Within r2SCAN+rVV10, SrMn2P2 in P-3m1 is found to have a hole mass in the heaviest direction of 1.71 mₑ, a holes' distance to the next band at their edge of 0.00 eV, an electrons' least distance to the next band, among the states near their edge of 1.07 eV and a holes' least distance to the next band, among the states near their edge of 0.00 eV.
Li₂BaSrSb₂ in P6₃/mmc, hexagonal was studied in r2SCAN+rVV10, where its hole mass in the heaviest direction equals 1.59 mₑ, its holes' distance to the next band at their edge equals 0.25 eV, its electrons' least distance to the next band, among the states near their edge equals 0.00 eV, its holes' least distance to the next band, among the states near their edge equals 0.17 eV, its mean mass of the heavier carrier equals 0.69 mₑ and its contrast between the electrons' and the holes' directions equals 59.7.
Within r2SCAN+rVV10, Cd₂SnSe₄ in P-42m, tetragonal is found to have a hole mass in the heaviest direction of 1.01 mₑ, a holes' distance to the next band at their edge of 0.00 eV, an electrons' least distance to the next band, among the states near their edge of 1.61 eV, a holes' least distance to the next band, among the states near their edge of 0.00 eV, a distance from the electrons' edge to the other spin's of 0.00 eV and a distance from the holes' edge to the other spin's of 0.00 eV.
Within r2SCAN+rVV10, α-tin(II) sulfide in Pnma, orthorhombic is found to have a hole mass in the heaviest direction of 3.65 mₑ, a holes' distance to the next band at their edge of 0.21 eV, an electrons' least distance to the next band, among the states near their edge of 0.72 eV, a holes' least distance to the next band, among the states near their edge of 0.00 eV and a greatest mass of either carrier in any direction of 3.65 mₑ. When it is measured, the hole mass is 0.95 m_e (orthorhombic, density-of-states).
Within DFT-r2SCAN, Tl₂PtAs₂S₆ in P-3, trigonal is found to have a hole mass in the heaviest direction of 1.94 mₑ, a holes' distance to the next band at their edge of 0.43 eV, an electrons' least distance to the next band, among the states near their edge of 0.55 eV, a holes' least distance to the next band, among the states near their edge of 0.39 eV and a mean electron mass within the layers in r2SCAN of 0.66 mₑ.
LiGa₂SbO₆ in R3, rhombohedral was studied in DFT-r2SCAN, where its hole mass in the heaviest direction equals 2.97 mₑ, its holes' distance to the next band at their edge equals 0.16 eV, its electrons' least distance to the next band, among the states near their edge equals 3.94 eV and its holes' least distance to the next band, among the states near their edge equals 0.02 eV.
Within DFT-r2SCAN, SrSi₆N₈ in Imm2, orthorhombic is found to have a hole mass in the heaviest direction of 7.15 mₑ, a holes' distance to the next band at their edge of 0.65 eV, an electrons' least distance to the next band, among the states near their edge of 1.21 eV, a holes' least distance to the next band, among the states near their edge of 0.43 eV, a distance from the electrons' edge to the other spin's of 0.00 eV and a distance from the holes' edge to the other spin's of 0.00 eV.
MnGe3Te4 in R3m was studied in r2SCAN+rVV10, where its hole mass in the heaviest direction equals 0.25 mₑ, its holes' distance to the next band at their edge equals 0.00 eV, its electrons' least distance to the next band, among the states near their edge equals 0.00 eV and its holes' least distance to the next band, among the states near their edge equals 0.00 eV.
Within DFT-r2SCAN, Ba2BiNbO6 in Fm-3m is found to have a hole mass in the heaviest direction of 0.37 mₑ, a holes' distance to the next band at their edge of 1.94 eV, an electrons' least distance to the next band, among the states near their edge of 0.11 eV and a holes' least distance to the next band, among the states near their edge of 1.80 eV.
Within r2SCAN+rVV10, niobium trisulfide-I is found to have a hole mass in the heaviest direction of 8.56 mₑ, a holes' distance to the next band at their edge of 0.62 eV, an electrons' least distance to the next band, among the states near their edge of 0.03 eV, a holes' least distance to the next band, among the states near their edge of 0.18 eV and a mean electron mass within the layers of 0.46 mₑ.
Pb₃SnSe₃Br₂ in P3m1, trigonal was studied in r2SCAN+rVV10, where its hole mass in the heaviest direction equals 0.96 mₑ, its holes' distance to the next band at their edge equals 0.72 eV, its electrons' least distance to the next band, among the states near their edge equals 0.65 eV, its holes' least distance to the next band, among the states near their edge equals 0.45 eV and its mean hole mass within the layers equals 0.25 mₑ.
MoTeSe in P63mc was studied in DFT-r2SCAN, where its hole mass in the heaviest direction equals 1.86 mₑ, its holes' distance to the next band at their edge equals 0.43 eV, its electrons' least distance to the next band, among the states near their edge equals 0.44 eV, its holes' least distance to the next band, among the states near their edge equals 0.07 eV and its mean hole mass within the layers in r2SCAN equals 0.94 mₑ.
NiCr₂S₄ in C2/m, monoclinic was studied in DFT-r2SCAN, where its hole mass in the heaviest direction equals 3.80 mₑ, its holes' distance to the next band at their edge equals 0.25 eV, its electrons' least distance to the next band, among the states near their edge equals 0.27 eV and its holes' least distance to the next band, among the states near their edge equals 0.10 eV.
Within r2SCAN+rVV10, ZnGa2Se4 in P-42m is found to have a hole mass in the heaviest direction of 0.98 mₑ, a density-of-states mass of the holes of 2.93 mₑ, a holes' distance to the next band at their edge of 0.32 eV and a holes' least distance to the next band, among the states near their edge of 0.00 eV.
SrHgGeSe4 in Ama2 was studied in r2SCAN+rVV10, where its hole mass in the heaviest direction equals 2.36 mₑ, its holes' distance to the next band at their edge equals 0.25 eV, its electrons' least distance to the next band, among the states near their edge equals 0.76 eV, its holes' least distance to the next band, among the states near their edge equals 0.11 eV and its greatest mass of either carrier in any direction equals 2.36 mₑ.
Ca₂SbI in I4₁/amd, tetragonal was studied in DFT-r2SCAN, where its hole mass in the heaviest direction equals 1.39 mₑ, its holes' distance to the next band at their edge equals 0.16 eV, its electrons' least distance to the next band, among the states near their edge equals 0.00 eV, its holes' least distance to the next band, among the states near their edge equals 0.00 eV and its greatest mass of either carrier in any direction in r2SCAN equals 1.39 mₑ.
Mg₂AsI in P-3m1, trigonal was studied in r2SCAN+rVV10, where its hole mass in the heaviest direction equals 1.592 mₑ, its holes' distance to the next band at their edge equals 0.00 eV and its limited density-of-states mass of the electrons equals 0.96 mₑ.
Within DFT-r2SCAN, Li₂HfN₂ in P-3m1, trigonal is found to have a hole mass in the heaviest direction of 3.217 mₑ and a holes' distance to the next band at their edge of 0.00 eV.
CsMnAuTe2 in Cmme was studied in r2SCAN+rVV10, where its hole mass in the heaviest direction equals 6.10 mₑ, its holes' distance to the next band at their edge equals 0.17 eV, its electrons' least distance to the next band, among the states near their edge equals 0.14 eV and its holes' least distance to the next band, among the states near their edge equals 0.09 eV.
InGa₂Se₃ in P1, triclinic was studied in r2SCAN+rVV10, where its hole mass in the heaviest direction equals 1.69 mₑ, its holes' distance to the next band at their edge equals 1.27 eV, its electrons' least distance to the next band, among the states near their edge equals 0.63 eV, its holes' least distance to the next band, among the states near their edge equals 1.17 eV, its distance from the electrons' edge to the other spin's equals 0.00 eV and its distance from the holes' edge to the other spin's equals 0.00 eV.
Within DFT-r2SCAN, LiBiOI₂ in P4/nmm, tetragonal is found to have a hole mass in the heaviest direction of 5.47 mₑ, a holes' distance to the next band at their edge of 0.26 eV, an electrons' least distance to the next band, among the states near their edge of 0.86 eV, a holes' least distance to the next band, among the states near their edge of 0.00 eV and a mean electron mass within the layers in r2SCAN of 0.21 mₑ.
Within DFT-r2SCAN, SrBi₂Sb₂O₉ in I4/mmm, tetragonal is found to have a hole mass in the heaviest direction of 5.12 mₑ, a holes' distance to the next band at their edge of 0.22 eV, an electrons' least distance to the next band, among the states near their edge of 1.40 eV and a holes' least distance to the next band, among the states near their edge of 0.13 eV.
Within r2SCAN+rVV10, AgHg2AsI2 in I-42d is found to have a hole mass in the heaviest direction of 1.20 mₑ, a holes' distance to the next band at their edge of 0.61 eV, an electrons' least distance to the next band, among the states near their edge of 2.60 eV, a holes' least distance to the next band, among the states near their edge of 0.53 eV, a distance from the electrons' edge to the other spin's of 0.00 eV and a distance from the holes' edge to the other spin's of 0.00 eV.
Within r2SCAN+rVV10, RbZnScTe₃ in Cmcm, orthorhombic is found to have a hole mass in the heaviest direction of 2.51 mₑ, a holes' distance to the next band at their edge of 0.16 eV, an electrons' least distance to the next band, among the states near their edge of 0.04 eV and a holes' least distance to the next band, among the states near their edge of 0.08 eV.
Ca₂CuZn₂P₃ in P6₃/mmc, hexagonal was studied in DFT-r2SCAN, where its hole mass in the heaviest direction equals 2.55 mₑ, its holes' distance to the next band at their edge equals 0.00 eV, its electrons' least distance to the next band, among the states near their edge equals 0.00 eV, its holes' least distance to the next band, among the states near their edge equals 0.00 eV and its complexity factor of the electrons equals 4.4.
Within r2SCAN+rVV10, Bi₃SICl₂ in C2/m, monoclinic (remark: or more) is found to have a hole mass in the heaviest direction of 50 mₑ.
Within r2SCAN+rVV10, KMn2AuP2 in I4mm is found to have a hole mass in the heaviest direction of 1.17 mₑ, a holes' distance to the next band at their edge of 0.08 eV, an electrons' least distance to the next band, among the states near their edge of 1.17 eV and a holes' least distance to the next band, among the states near their edge of 0.01 eV.
Within r2SCAN+rVV10, beta-digallium triselenide in Cc, monoclinic is found to have a hole mass in the heaviest direction of 4.15 mₑ, a holes' distance to the next band at their edge of 0.23 eV, an electrons' least distance to the next band, among the states near their edge of 0.43 eV and a holes' least distance to the next band, among the states near their edge of 0.15 eV.
CsLaCdTe₃ in Cmcm, orthorhombic was studied in r2SCAN+rVV10, where its hole mass in the heaviest direction equals 3.08 mₑ, its holes' distance to the next band at their edge equals 0.14 eV, its electrons' least distance to the next band, among the states near their edge equals 0.15 eV and its holes' least distance to the next band, among the states near their edge equals 0.00 eV.
Within r2SCAN+rVV10, cotunnite-type strontium hydride in Pnma, orthorhombic is found to have a hole mass in the heaviest direction of 5.49 mₑ, a holes' distance to the next band at their edge of 0.73 eV, an electrons' least distance to the next band, among the states near their edge of 0.00 eV and a holes' least distance to the next band, among the states near their edge of 0.24 eV.
BaZnInP₂ in R-3m, rhombohedral was studied in DFT-r2SCAN, where its hole mass in the heaviest direction equals 0.561 mₑ, its holes' distance to the next band at their edge equals 0.44 eV and its mean mass of the heavier carrier equals 0.27 mₑ.
Within r2SCAN+rVV10, Tl2IBr in Cmcm is found to have a hole mass in the heaviest direction of 8.23 mₑ, a holes' distance to the next band at their edge of 0.22 eV, an electrons' least distance to the next band, among the states near their edge of 0.19 eV, a holes' least distance to the next band, among the states near their edge of 0.00 eV and a mean hole mass within the layers of 0.32 mₑ.